Computed values

Ba2NbSbO6 (Pmmn) by DFT-r2SCAN -> computed E_g (direct) 2.44 eV, computed E_g (with SOC) 2.42 eV
Sr2BiIn3O8 (R3m, #160) by r2SCAN + SOC -> spin splitting of the valence band 1 meV, magnitude of the conduction-band spin splitting 140 meV, conduction-band spin-splitting coefficient α 0.84 eV Å
Zr4AuSnC2 (P-6m2, #187) by DFT-r2SCAN -> bare conduction-electron plasma energy E_p 3.67 eV, smallest principal Drude plasma energy ħω_p 2.42 eV, lowest-energy plasmon 15.74 eV, solar absorptivity of the opaque material 46 %, luminous transmittance of a 10 nm thick film 25 %, energy width ΔE of the hyperbolic window 0.00 eV
ZnVP2O7 (P-1, #2) by r2SCAN+U -> elastic stiffness C44 48.1 GPa, elastic stiffness C55 93.7 GPa, elastic stiffness C66 67.4 GPa, elastic stiffness C14 -11.6 GPa, elastic stiffness C15 21.0 GPa, elastic stiffness C16 -0.9 GPa
C14H6Cl2CuN2O8 (P-1, #2) by DFT-HSE06 -> computed E_g (direct) 3.56 eV
Mn2IrN (P-6m2, #187) by DFT-r2SCAN -> NN Mn–N separation 2.05 Å, NN Mn–Ir separation 2.65 Å
Pt2CoGa (I4/mmm, #139) by DFT-r2SCAN -> real part of the dielectric constant at a wavelength of 633 nm 2.8, imaginary part of the dielectric function at 633 nm 23
MnZrTiSe4 (Cm, #8) by DFT-r2SCAN -> manganese electric field gradient (V_zz) -2.36 ×10²¹ V/m², manganese electric field gradient (EFG) asymmetry parameter 0.39, absolute value of the nuclear quadrupole coupling constant of manganese 18.8 MHz, maximum manganese nuclear quadrupole resonance (NQR) frequency 5.49 MHz, zirconium electric field gradient (V_zz) -3.45 ×10²¹ V/m², zirconium electric field gradient (EFG) asymmetry parameter 0.05
NaAcO2 (I41/amd, #141) by DFT-r2SCAN -> 6d-projected electron count per Ac site in the occupied bands 1.2, centre of gravity of the occupied Ac 6d states with respect to the top of the valence band -1.82 eV, 5f-projected electron count per Ac site in the occupied bands 0.5, centre of gravity of the occupied Ac 5f states with respect to the top of the valence band -1.25 eV, 2p-projected electron count per O site in the occupied bands 4.8, centre of gravity of the occupied O 2p states with respect to the top of the valence band -1.33 eV
Fr2NaMnAs2 (Ibam, #72) by r2SCAN+rVV10 -> 3d-projected electron count per Mn site in the occupied bands 5.4, occupied Mn 3d band center relative to the Fermi level -3.17 eV, 4s-projected electron count per As site in the occupied bands 1.8, occupied As 4s band center relative to the Fermi level -10.14 eV, 4p-projected electron count per As site in the occupied bands 4.5, occupied As 4p band center relative to the Fermi level -1.84 eV
C13H19AlCl2N2 (C2/c, #15) by r2SCAN+rVV10 -> electron band mass 19.00 mₑ
Rb2PaUS6 (Fm-3m, #225) by r2SCAN+rVV10 -> mean Bader effective charge Q_B of Rb 0.85 e, mean Bader effective charge Q_B of Pa 2.34 e, mean Bader effective charge Q_B of U 2.18 e, mean Bader effective charge Q_B of S -1.04 e
BaAl4O7 (Pnma, #62) by DFT-r2SCAN -> elastic stiffness C44 37.6 GPa, elastic stiffness C55 56.0 GPa, elastic stiffness C66 39.9 GPa
Hf2TiZn6 (P6/mmm, #191) by DFT-r2SCAN -> computed E_g (with SOC) 0.00 eV
Ba4Rh2AuZn (P-6m2, #187) by r2SCAN+rVV10 -> atomic volume 37.2 A^3/atom
Ca3Pt8In (R3m) by DFT-r2SCAN -> mean Bader effective charge Q_B of Ca 1.42 e, mean Bader effective charge Q_B of Pt -0.62 e, mean Bader effective charge Q_B of In 0.71 e
YMg2Pd2 (I4/mmm, #139) by DFT-r2SCAN -> d_NN(Pd–Pd) 2.65 Å, NN Mg–Pd separation 2.68 Å, NN Y–Pd separation 3.14 Å
NbFeNiGa (I-4m2, #119) by DFT-r2SCAN -> formation energy per atom -0.24 eV/atom
Mg2Co3Ga (P63/mmc) by DFT-r2SCAN -> relative change in magnetic moment per unit volumetric strain, (dM/M)/(dV/V) 0.76, K 116 GPa
MgSc5Se8 (F-43m) by r2SCAN+rVV10 -> absorption cross section per unit volume of a small sphere in water from 400 to 700 nm 2.5 μm²/μm³, absorption cross section per unit volume of a small sphere in water from 700 to 1350 nm 1.3 μm²/μm³
La3RhIn5 (P-62m, #189) by DFT-r2SCAN -> interband ε_2 averaged over 800–2500 nm 29
V2CrNi (P4/mmm, #123) by DFT-r2SCAN -> bare conduction-electron plasma energy E_p 3.82 eV, smallest principal Drude plasma energy ħω_p 3.37 eV, lowest-energy plasmon 15.75 eV, solar absorptivity of the opaque material 40 %, luminous transmittance of a 10 nm thick film 16 %, energy width ΔE of the hyperbolic window 0.00 eV
MgZrAu2 (P4/mmm, #123) by DFT-r2SCAN -> total magnetic moment per atom 0.18 μ_B/atom
C7H10N2O (Pca21, #29) by r2SCAN+rVV10 -> NN H–O separation 0.99 Å, NN H–N separation 1.02 Å, NN C–H separation 1.08 Å, NN C–N separation 1.34 Å